Calculated properties

| crystal | symmetry | theory | result |
|---|---|---|---|
| orthorhombic CaAgO$_2$ | Cmmm, orthorhombic | r2SCAN | Ag 4d partial density of states at the Fermi level per eV per Ag atom 0.28; Ca 3d partial density of states at the Fermi level per eV per Ca atom 0.012; O 2p partial density of states at the Fermi level per eV per O atom 0.22 |
| tetragonal Mn$_7$GeN$_2$ | P4/mmm, tetragonal | r2SCAN | Mn 3d partial density of states at the Fermi level per eV per Mn atom 0.55; Ge 4s partial density of states at the Fermi level per eV per Ge atom 0.019; Ge 4p partial density of states at the Fermi level per eV per Ge atom 0.30; N 2p partial density of states at the Fermi level per eV per N atom 0.086 |
| triclinic Pd$_7$Ag$_4$Au | P-1, triclinic | r2SCAN | Pd 4d partial density of states at the Fermi level per eV per Pd atom 0.92; Ag 4d partial density of states at the Fermi level per eV per Ag atom 0.059; Au 5d partial density of states at the Fermi level per eV per Au atom 0.22 |
| rhombohedral Ca$_3$PtZn$_8$ | R-3m, rhombohedral | r2SCAN | Ca 3d partial density of states at the Fermi level per eV per Ca atom 0.56; Pt 5d partial density of states at the Fermi level per eV per Pt atom 0.20; Zn 3d partial density of states at the Fermi level per eV per Zn atom 0.008 |
| Hf4Zn3Al | Pmm2 | r2SCAN | Hf 5d partial density of states at the Fermi level per eV per Hf atom 1.03; Zn 3d partial density of states at the Fermi level per eV per Zn atom 0.024; Al 3p partial density of states at the Fermi level per eV per Al atom 0.21 |
| Sr5YTe6 | C2/m | r²SCAN+rVV10 | Sr 4d partial density of states at the Fermi level per eV per Sr atom 0.32; Y 4d partial density of states at the Fermi level per eV per Y atom 1.00; Te 5s partial density of states at the Fermi level per eV per Te atom 0.001; Te 5p partial density of states at the Fermi level per eV per Te atom 0.030 |
| monoclinic Ca$_3$Cu$_3$Ga$_8$ | C2/m, monoclinic | r2SCAN | Ca 3d partial density of states at the Fermi level per eV per Ca atom 0.28; Cu 3d partial density of states at the Fermi level per eV per Cu atom 0.097; Ga 4s partial density of states at the Fermi level per eV per Ga atom 0.050; Ga 4p partial density of states at the Fermi level per eV per Ga atom 0.27 |
| Sc2Ni2Bi | P4/mbm | r2SCAN | Sc 3d partial density of states at the Fermi level per eV per Sc atom 0.73; Ni 3d partial density of states at the Fermi level per eV per Ni atom 0.39; Bi 6s partial density of states at the Fermi level per eV per Bi atom 0.041; Bi 6p partial density of states at the Fermi level per eV per Bi atom 0.30 |
| orthorhombic Ta$_3$MnFe$_2$ | Cmmm, orthorhombic | r2SCAN | Ta 5d partial density of states at the Fermi level per eV per Ta atom 0.48; Mn 3d partial density of states at the Fermi level per eV per Mn atom 0.37; Fe 3d partial density of states at the Fermi level per eV per Fe atom 0.54 |
| cubic HfRuRhGa | F-43m, cubic | r2SCAN | Hf 5d partial density of states at the Fermi level per eV per Hf atom 0.051; Ru 4d partial density of states at the Fermi level per eV per Ru atom 0.14; Rh 4d partial density of states at the Fermi level per eV per Rh atom 0.095; Ga 4s partial density of states at the Fermi level per eV per Ga atom 0.00; Ga 4p partial density of states at the Fermi level per eV per Ga atom 0.024 |
| orthorhombic Ca$_2$ZnBi$_2$ | Ibam, orthorhombic | r²SCAN+rVV10 | Ca 3d partial density of states at the Fermi level per eV per Ca atom 0.035; Zn 3d partial density of states at the Fermi level per eV per Zn atom 0.002; Bi 6s partial density of states at the Fermi level per eV per Bi atom 0.00; Bi 6p partial density of states at the Fermi level per eV per Bi atom 0.11 |
| cubic YCoGa$_3$ | Pm-3m, cubic | r2SCAN | Y 4d partial density of states at the Fermi level per eV per Y atom 0.26; Co 3d partial density of states at the Fermi level per eV per Co atom 0.83; Ga 4s partial density of states at the Fermi level per eV per Ga atom 0.041; Ga 4p partial density of states at the Fermi level per eV per Ga atom 0.14 |